Calculated properties

Compound & Space group & Theory & Remark & Result \\
\hline
Ag7Se3F & Cm & r²SCAN & - & mass density 7.84 g/cm3 \\
SrZr4N6 & Cmcm & r²SCAN & - & average atomic basin volume of strontium from Bader analysis 15.7 Å^3; average atomic basin volume of zirconium from Bader analysis 11.0 Å^3; average atomic basin volume of nitrogen from Bader analysis 14.6 Å^3 \\
LaAcTh2As4 & P2/m & r2SCAN+rVV10 & - & formation energy -1.72 eV atom⁻¹ \\
RbLiAg2Te2 & C2/m & r2SCAN+rVV10 & - & ΔE$_{hull}$ 11 meV per atom; cohesive energy per atom 3.00 eV atom⁻¹; mass density 5.57 g/cm3; formation energy E$_{f}$ calculated with spin–orbit coupling (SOC) -0.691 eV atom⁻¹ \\
AuNi$_{2}$Ba$_{8}$ & C2/m & r²SCAN & metallic, and in good metals electrons carry most of the heat & bulk modulus divided by modulus of rigidity 2.28; longitudinal speed of sound 2.23 km s⁻¹; shear-wave speed c$_{s}$ 1.17 km s⁻¹; Debye-averaged speed of sound 1.31 km s⁻¹; Debye temperature (Θ$_{D}$) 107 K; amorphous limit of the lattice thermal conductivity 0.19 W/mK \\
InPaB$_{2}$O$_{6}$ & C2/c & r2SCAN + spin-orbit coupling & - & hole-band spin splitting 0.00 meV; VB spin-splitting coefficient α 0.00 eV Å; conduction-band spin splitting 0.00 meV; spin-splitting coefficient α$_{CB}$ 0.00 eV Å \\
Ba6RhPt & R-3 & r²SCAN & - & C$_{15}$ -0.9 GPa \\
CrVB$_{4}$ & I$\bar{4}$m2 & r²SCAN & - & per-atom electron population of the occupied V(3d) states 3.9; centre of gravity of the occupied V 3d states with respect to the Fermi energy -3.27 eV; per-atom electron population of the occupied Cr(3d) states 5.0; centre of gravity of the occupied Cr 3d states with respect to the Fermi energy -3.05 eV; per-atom electron population of the occupied B(2p) states 2.6; centre of gravity of the occupied B 2p states with respect to the Fermi energy -6.15 eV \\
Ir$_{4}$Fe & I4/m & r²SCAN & - & magnetic moment 0.00 μB/atom \\
TiAg$_{2}$RbF$_{8}$ & P$\bar{1}$ & r²SCAN & - & formation energy -2.56 eV atom⁻¹ \\
Pr$_{2}$CaB$_{10}$O$_{19}$ & C2 & r²SCAN & - & per-atom electron population of the occupied Pr(5d) states 1.1; mean energy of the filled praseodymium 5d states measured from the valence band edge -2.81 eV; per-atom electron population of the occupied B(2p) states 1.1; mean energy of the filled boron 2p states measured from the valence band edge -5.25 eV; per-atom electron population of the occupied O(2p) states 4.9; mean energy of the filled oxygen 2p states measured from the valence band edge -3.06 eV \\
WIrTe$_{4}$ & Cm & r2SCAN+rVV10 & - & average atomic basin volume of iridium from Bader analysis 19.1 Å^3; average atomic basin volume of tungsten from Bader analysis 16.2 Å^3; average atomic basin volume of tellurium from Bader analysis 30.9 Å^3 \\